clean (2×2)-reconstructed InN(000-1) with indium adatoms, reaction NH3(g) → NH2* + H* (dissociative adsorption; NH2 goes to the In adatom and H to the N rest atom) at an adatom and the nearest rest atom (bare In and bare N), 1.30 nm² cell by rev-vdW-DF2//r2SCAN+rVV10 (remark: r2SCAN+rVV10 missed its lab check on barriers) → activation barrier (from the adsorbed state) 0.12 eV, transition-state energy (relative to the separated reactants) -0.89 eV, reverse barrier 1.28 eV
interstitial H near the interface of amorphous HfO2 on amorphous In2O3, 4.9 Å into the amorphous In2O3 from interface 1, bonded to 1 O at charge +1, bonded to 1 In at charge -1 by HSE06 (remark: one site in one model; one charge is only metastable; this method missed its lab check) → transition level above valence band of amorphous In2O3 (+1/-1) 3.89 eV, transition level below conduction band of amorphous In2O3 (+1/-1) -1.86 eV, transition level above valence band of amorphous HfO2 (+1/-1) 4.11 eV, transition level below conduction band of amorphous HfO2 (+1/-1) 1.44 eV
zircon-type HfSiO4, Al incorporated on the Si sublattice next to interstitial H (Al_{Si}–H_{i}), charge +1, spin 1/2, about C1 symmetry by r2SCAN on HSE06 geometries → net spin on all the Al atoms -0.01 electrons, net spin on all the H atoms 0.00 electrons, net spin on all the Hf atoms -0.03 electrons, net spin on all the O atoms 1.04 electrons, net spin on all the Si atoms -0.01 electrons
pre-reaction complex of the gas-phase oxidative addition Pt(CH3)2(CO) + N2H4 → Pt(CH3)2(NH2)2(CO), singlet by ωB97X-D3(BJ) → entropy at 298 K and 1 bar relative to the separated reactants -165.5 J/(mol K), total Hirshfeld charge on the first reactant's atoms -0.22 e
gas-phase dissociation W(CO)5(thf)⁺ → W(CO)4(thf) + CO⁺, thf: tetrahydrofuran by ωB97M-V//ωB97X-D3(BJ) (remark: not checked against measurements; far from the other functionals) → dissociation energy at 0 K 8.89 eV
quartz-type GeO2, N incorporated on the O sublattice next to interstitial H (N_{O}–H_{i}), charge 0, C1 symmetry, local vibrational mode: the highest of 3, mainly a stretch of N-H by r2SCAN → anharmonic fundamental wavenumber (along this mode alone) 3265 cm-1, anharmonic first-overtone wavenumber 6371 cm-1, anharmonic fundamental wavenumber (with D in place of H) 2415 cm-1, anharmonic H/D wavenumber ratio 1.352, anharmonic change of the wavenumber (from the harmonic one) -4.5 %
cubic Y2O3, Ge incorporated on the Y sublattice (Ge_{Y}), on the Y site with 6 O neighbours at a mean 2.28 Å, net spin 0 μB at charge +1 and 1 μB at charge 0 by HSE06 (remark: one charge is never the lowest (negative U)) → transition level above valence band (+1/0) 4.26 eV, transition level below conduction band (+1/0) 1.39 eV
BN (F-43m), Zn on B's site, charge +1, spin 1, about C3v symmetry, nucleus: N with 4 B at 1.56 to 1.57 Å, 2.39 Å from the atom with the most spin, mean of 6 alike by HSE06 → principal ¹⁴N hyperfine value (smallest in size) 0.28 MHz, principal ¹⁴N hyperfine value (middle in size) 0.43 MHz, principal ¹⁴N hyperfine value (largest in size) 5.35 MHz, core-polarization part of the isotropic ¹⁴N hyperfine coupling -1.68 MHz
Ga-Zn-O in the amorphous phase (Ga:Zn at. ratio 1:5), Zn atom (bonded to 4 O; 2.39 Å from the defect) at interstitial H (charge -1; as a hydroxyl; nearest metals Zn at 2.2 Å, Zn at 2.4 Å, Zn at 2.4 Å, Zn at 2.4 Å and Zn at 2.8 Å) by LAK on r2SCAN geometries (remark: such values missed their lab check; a learned potential made the glass; it may ionize in a larger cell; metals trap two of the electrons, and in HSE06 such forms are almost never as stable as charge +1; includes a lasting rearrangement of the glass) → quadrupole coupling C_Q of ⁶⁷Zn -20.9 MHz
gaseous ReH, name: rhenium monohydride by binary-encounter-Bethe (BEB) theory on G0W0 levels//ωB97X-D3(BJ) (remark: not checked against measurements) → total electron-impact ionization cross section at 8 eV 0.260 Å², total electron-impact ionization cross section at 10 eV 0.830 Å², total electron-impact ionization cross section at 12 eV 1.80 Å², total electron-impact ionization cross section at 15 eV 3.27 Å², total electron-impact ionization cross section at 20 eV 5.07 Å², total electron-impact ionization cross section at 30 eV 6.90 Å²
a-InGaZnO4 cooled at a rate of 3 × 10¹² K/s, O atom (bonded to 2 Ga and 1 Zn; 3.14 Å from the defect) at an O vacancy holding one H (charge -1; as H on metal; the missing O was bonded to 1 In, 1 Ga and 1 Zn; nearest metals Zn at 1.7 Å, In at 2.0 Å, Ga at 2.6 Å, Ga at 3.4 Å and Ga at 3.6 Å) by r2SCAN (remark: such values missed their lab check; a learned potential made the glass; metals trap two of the electrons, and in HSE06 such forms are almost never as stable as charge +1; the sign means little, as η is near 1) → quadrupole coupling C_Q of ¹⁷O -4.36 MHz, field-gradient asymmetry η 0.95
the first transition state in the aqueous cleavage of the Ge-Ge bond of Ge(GeH3)(OH)2-GeH3 (a cluster model of germanium) by F⁻, 2 further explicit waters, etchant at 1 mol/L, associative path; at this point: Ge-F forms by ωB97M-V/SMD//B3LYP-D4 → Ge-Ge Wiberg bond order (bond to the leaving group) 0.92, intrinsic atomic orbital charge on the central Ge 0.94 e, intrinsic atomic orbital charge on the leaving Ge 0.24 e, Ge-F Wiberg bond order (forming bond) 0.09
magnesium at the coherent interface between Ir(111) and Ru(0001), most stable site, one solute atom per 0.77 nm², matched at 1:1 surface cells, rotated by 0°, Ru strained by 0.5% and 0.5% by r2SCAN (remark: an idealized interface, with no sites tried inside the Ru) → shortest Mg-Ir distance from the solute 2.72 Å, Bader charge of the Mg solute 1.64 e, Voronoi volume of the Mg solute 14.5 Å³
monoclinic Ga2O3, Li incorporated on the Ga sublattice next to Ti incorporated on the Ga sublattice (Li_{Ga}–Ti_{Ga}), charge +1, spin 1, on the Ga site with 4 O at a mean 1.84 Å and the Ga site with 6 O at a mean 2.00 Å, about C1 symmetry, nucleus: O with 2 Ga at 1.89 to 2.01 Å and 1 Li at 1.95 Å, 3.06 Å from the atom with the most spin by HSE06 → net p spin on the atom (in its PAW sphere) 0.651 electrons
third transition state in the aqueous cleavage of the Si-Si bond of Si(OH)F-Si on an edge of a ten-atom cage cut from silicon and capped with H, as on a (100) face (a cluster model of silicon) by NH2O⁻, 3 further explicit waters, etchant at 1 mol/L, associative path; at this point: H transfer by ωB97M-V/SMD//B3LYP-D4 → intrinsic atomic orbital charge on the central Si 1.59 e, intrinsic atomic orbital charge on the leaving Si -0.20 e
silicon-rich hydrogenated amorphous silicon nitride (SiN:H) with 13% H (modelled as Si52N56H16), reaction Si-Si + H2 → Si-H + H-Si of one molecule with one Si-Si bond, at one 2.37 Å bond picked as typical, with the attacked Si bonded to 2 N and 2 Si, and the leaving Si to 1 H, 2 N and 1 Si at angles of 100°, 114° and 119° to the bond, in the product by r2SCAN+rVV10 (remark: the glass is a bond-switching model) → Bader charge of the attacked Si 2.00 e, Bader charge of the leaving Si 2.87 e, Bader charge of the molecule's attacking H -0.69 e, Bader charge of the transferred H -0.68 e
decomposition of adsorbed RhCl(CO) to adsorbed RhCl and adsorbed CO on Rh(211) with 15.0 preadsorbed O atoms per nm², 1.07 nm² cell by RPBE//rev-vdW-DF2 (remark: the surface itself rearranges; the layer rearranges into a higher form than its reference, and a lower one may exist; an adsorbed state may be short-lived; the search may have missed a lower arrangement of the layer) → reverse activation barrier from the separately adsorbed products 1.23 eV
formation of [Ce(P2O7)(H2O)6]⁻ and 2 H2O from aqueous [Ce(H2O)8]³⁺ and P2O7⁴⁻, ligand, in any protonation state: pyrophosphate by ωB97M-V/SMD//B3LYP-D4 with 12 explicit outer waters (remark: this method missed its lab check; the method's mean absolute error on like measurements is 2.5 log units) → log10 of the binding constant at 25 °C 14.8, standard Gibbs energy of reaction at 25 °C -84.4 kJ/mol
SrTiO3-based perovskite alloy with 1 Y on the Ti sublattice and 1 F on the O sublattice per 4 formula units, lowest arrangement found, stress-free, space group P1, pseudocubic axes a ≤ b ≤ c by LDA (remark: the same calculation in r2SCAN+rVV10 missed its lab check; the cell is polar, so this may be a frozen ferroelectric's response; omits the quantum motion that keeps real SrTiO3 non-polar) → soft-mode share of the ionic permittivity along b 0.14, soft-mode share of the ionic permittivity along c 0.10
CH2CHCH* → CH2CH* + CH* on N/Ti-terminated TiN(100) by r2SCAN+rVV10//rev-vdW-DF2 (remark: not checked against measurements) → reaction energy (each species adsorbed separately) 1.25 eV
amorphous indium gallium zinc oxide with an atomic ratio of In:Ga:Zn = 2:3:1, Ga atom (bonded to 5 O at 1.83 to 2.22 Å), defect-free, quenched sample 3 by r2SCAN (remark: such values missed their lab check; a learned potential made the glass) → quadrupole coupling C_Q of ⁷¹Ga -18.5 MHz, field-gradient asymmetry η 0.27
rhombohedral BaTiO3 (R3m), Ca on Ba's site, with the pure elements as reservoirs by r2SCAN with HSE06 band edges (remark: not checked against measurements) → formation energy with Fermi level in mid gap 0.33 eV, most stable charge with Fermi level in mid gap 0.00 e
crystalline InGaZnO4 (R3m) at a substitutional P doping level of 1.4×10²¹/cm³ (Zn-site fraction 11.1%), crystal with Ga and Zn in separate layers, periodic array of neutral dopants, at the undoped r2SCAN lattice, site symmetry m, no spin-orbit coupling by r2SCAN (remark: the same calculation in HSE06 missed its lab check; the host is distorted throughout the cell; another form is close in energy, and other methods may prefer it) → calculated change in the band gap (undoped host with as many electrons in jellium) -0.002 eV, rise of the absorption edge (undoped host with as many electrons in jellium) 1.355 eV, optical effective mass (undoped host with as many electrons in jellium) 0.465 m_e, unscreened plasma energy (undoped host with as many electrons in jellium) 2.01 eV
a-SiO2 surface, OH coverage 4.1 nm⁻², reaction O-H* + O-VOCl2* → (O)2VOCl* + HCl (later ligand exchange; following O-H* + VOCl3 → O-VOCl2* + HCl; the grafted V is bonded to one O of the surface), 1.45 nm² cell by r2SCAN+rVV10 (remark: one patch of a glass that a learned potential made) → zero-point correction to the activation barrier (from the start of the path) -0.12 eV, zero-point correction to the reaction energy (to the separated products) -0.13 eV